We ran r2SCAN on EuTiN2 (R-3m) and found that its energy of formation is -1.54 eV/atom. We ran PBE on CoCrAsO6 (P4_2nm) and found that its energy of formation is -1.33 eV/atom. We ran r²SCAN+rVV10 on lithium zinc gallium phosphide (LiZnGaP2) (P-4m2) and found that its energy of formation is -0.51 eV/atom. We ran PBE on barium nickel antimonide (BaNiSb2) (Cccm) and found that its energy of formation is -0.58 eV/atom. We ran r²SCAN+rVV10 on cesium lithium iron oxide (Cs2LiFeO4) (I-4) and found that its energy of formation is -1.68 eV/atom. When BeBrF (P2_12_12_1) is calculated with HSE06, the energy of formation is -2.25 eV/atom. We ran vdW-DF3-opt2 on CsEr2Cl7 (C2) and found that its energy of formation is -2.45 eV/atom. We ran r2SCAN on potassium zinc phosphide (KZnP) (P6_3/mmc) and found that its energy of formation is -0.59 eV/atom. We ran PBE on TbAsS (Pnma) and found that its energy of formation is -1.58 eV/atom. When strontium lanthanum fluoride (SrLaF5) (P4/mmm) is calculated with r²SCAN+rVV10, the energy of formation is -4.35 eV/atom. When vanadium beryllium carbide (VBeC) (P4/nmm) is calculated with PBE, the energy of formation is -0.20 eV/atom. We ran r²SCAN+rVV10 on iron(III) tantalate (P-42_1m) and found that its energy of formation is -2.54 eV/atom. We ran PBE on the Cs-Pd-Pt compound Cs6Pd2Pt (Cmcm) and found that its energy of formation is 0.07 eV/atom. When the Ir-Be compound IrBe (P2_13) is calculated with PBE, the energy of formation is -0.40 eV/atom. We ran r²SCAN+U+rVV10 on manganese(III) oxide (P2_1/c) and found that its energy of formation is -1.95 eV/atom. In experiments on Mn2O3 (cubic, Ia-3), the formation enthalpy is -958 kJ/mol (298 K). We ran r²SCAN+U on lanthanum titanium oxide (La2Ti3O9) (I4mm) and found that its energy of formation is -3.42 eV/atom. When strontium gallium chromium oxide (Sr2GaCrO5) (Ima2) is calculated with r²SCAN+U, the energy of formation is -2.72 eV/atom. We ran r²SCAN+U on ZrVO4 (Cmmm) and found that its energy of formation is -3.05 eV/atom. When Ti4B2O3 (P-3m1) is calculated with PBE, the energy of formation is -1.89 eV/atom. We ran PBE on Ca3Sb (P63/mmc) and found that its energy of formation is -0.51 eV/atom. We ran r²SCANh on K3Mg4Se4Br3 (Pmc2_1) and found that its energy of formation is -1.69 eV/atom. When the Ce-Hg-Cd-Zn compound CeHg3Cd2Zn (Fmm2) is calculated with PBE, the energy of formation is -0.15 eV/atom. When the Ti-Fe-Be compound TiFeBe4 (Cmmm) is calculated with r2SCAN, the energy of formation is -0.14 eV/atom. When Sr3Si2O7 (I4/mmm) is calculated with PBE, the energy of formation is -2.74 eV/atom. When the Nb-Au-Zn compound NbAu2Zn (Fm-3m) is calculated with r2SCAN, the energy of formation is -0.07 eV/atom. When beryllium titanium nitride (Be3TiN3) (P6_3/mmc) is calculated with r²SCAN+rVV10, the energy of formation is -1.39 eV/atom. We ran r2SCAN on rubidium manganese antimonide (RbMn2Sb2) (I4/mmm) and found that its energy of formation is -0.41 eV/atom. We ran HSEsol on potassium antimonide (KSb2) (C2/m) and found that its energy of formation is -0.34 eV/atom. We ran r2SCAN on CsCl-type LuHg (Pm-3m) and found that its energy of formation is -0.52 eV/atom. When nickel molybdenum oxide (NiMo2O6) (Pbcn) is calculated with HSE06, the energy of formation is -1.80 eV/atom. When Sr2TiSiO6 (Fm-3m) is calculated with HSE06, the energy of formation is -3.10 eV/atom. We ran PBE on bismuth telluride (BiTe2) (P4/nmm) and found that its energy of formation is -0.06 eV/atom.